Simulation summary

Task: estimate the RPBE-D3//r2SCAN+rVV10 result for H$_{2}$O on GaN(10$\bar{1}$0) with every top Ga capped by one NH$_{2}$ and every top N capped by one H (coverage 1.01 × 10¹⁴ cm⁻², molecular state) (remark: not checked against measurements).
Answer: electronic adsorption energy ΔE$_{ads}$, exothermic negative -0.49 eV

Task: estimate the LAK on r2SCAN geometries result for a Ga atom (neighbours O at 1.80, 1.83 and 1.89 Å; nearest metal Ga at 2.67 Å; 1.67 Å from the defect) with the most spin in its sphere at an O vacancy (charge +1; the missing O was bonded to 2 Ga and 1 Zn; nearest metals Ga at 1.4 Å, Ga at 1.7 Å, Zn at 2.6 Å, Zn at 3.1 Å and Zn at 3.2 Å) in amorphous Ga-Zn oxide (Ga:Zn = 1:5) (remark: a learned potential made the glass; the structure isn't a minimum in HSE06; this form is never the stable one in HSE06).
Answer: s-orbital spin population in the atom's PAW sphere 0.044 electrons, p spin population ρ$_{p}$ inside the atom's PAW sphere 0.091 electrons and d-projected spin population within the atomic PAW sphere 0.014 electrons

Task: estimate the transition-state theory on r2SCAN+rVV10 result for tetrakis(ethylmethylamido)hafnium adsorbed on Pt (111), bare (in-plane cell area 1.07 nm², pressure of the gas 10 Pa) (remark: crowded by its periodic images; its electronic state is in doubt).
Answer: log10 of the equilibrium site occupancy (fraction of sites) by the intact molecule at 250 °C, neglecting reactions 0.0

Q: What does r²SCAN give for an In atom (neighbours O at 2.10, 2.10, 2.12, 2.13, 2.37 and 2.52 Å; nearest metal In at 3.05 Å; 4.2 Å from the defect) at an O vacancy (charge +1; the missing O was bonded to 2 In and 2 Zn; nearest metals In at 1.8 Å, Zn at 2.0 Å, In at 2.6 Å, Zn at 3.0 Å and Zn at 3.0 Å) in amorphous In-Zn-O with In:Zn = 1:2 (remark: a learned potential made the glass; this form is never the stable one in HSE06)?
A: The s-orbital spin population in the atom's PAW sphere is 0.001 electrons, the p spin population ρ$_{p}$ inside the atom's PAW sphere is 0.000 electrons and the d-projected spin population within the atomic PAW sphere is 0.001 electrons.

Task: estimate the r2SCAN ΔSCF on r2SCAN+rVV10 geometries result for an N atom (bonded to 2 C and Zr, and to Ir of the surface; one of 2 alike) of intact adsorbed Zr(NMe2)4 on Ir(111) surface with a 1/4 ML (2×2) oxygen overlayer in fcc hollow sites (0.98 nm⁻² coverage) (remark: not checked against measurements).
Answer: N 1s binding energy shift relative to N bonded to 2 C and Zr in gas-phase Zr(NMe2)4, with the work function of the adsorbate-free surface added 0.57 eV, initial-state part of the N 1s shift (relative to N bonded to 2 C and Zr in gaseous Zr(NMe2)4, after adding the adsorbate-free surface's work function) 2.98 eV and final-state (screening) part of the N 1s shift (relative to N bonded to 2 C and Zr in gaseous Zr(NMe2)4, after adding the adsorbate-free surface's work function) -2.41 eV

Task: estimate the PBEsol ΔSCF on r2SCAN+rVV10 geometries result for a C atom (in C12H33HfN4; bonded to 2 H, N and C; C-N 1.48 Å, C-C 1.52 Å) of reacted Hf(NEtMe)4 (turned into C12H33HfN4 (with H from the slab, on O)) on amorphous SiO$_{2}$ surface at a coverage of 4.1 OH per nm² (0.69 nm⁻² coverage) (remark: not checked against measurements; one small patch, and a learned potential made the glass; the surface is metastable, as it has a lower form; other products may be lower).
Answer: C 1s binding energy shift relative to C bonded to 2 H, N and C in gas-phase Hf(NEtMe)4 -0.04 eV

Task: estimate the RPBE on rescaled r2SCAN geometries result for a substrate-free layer, 0.61 nm thick, parallel to the (100) plane of Al$_{3}$Sc (#221) (3 atomic layers, Al-terminated on both sides, ordered F adlayer of 6 atoms/nm² on the top surface, T = 300 K, transport along [010]) (remark: not checked against measurements).
Answer: ballistic conductance per unit width at E − E$_{F}$ = -0.2 eV 5.05 G₀/nm, ballistic conductance per unit width at E − E$_{F}$ = -0.1 eV 5.06 G₀/nm, ballistic conductance per unit width at E − E$_{F}$ = +0.1 eV 5.54 G₀/nm and ballistic conductance per unit width at E − E$_{F}$ = +0.2 eV 5.24 G₀/nm

Task: estimate the r2SCAN with HSE06 band edges result for the $\mathrm{P_{O}}$ defect in wurtzite BeO (remark: the host's gap may be too narrow; this method missed its lab check).
Answer: charge-state transition level (0/-) referenced to the VBM 4.52 eV and charge-state transition level (0/-) under the CBM 5.04 eV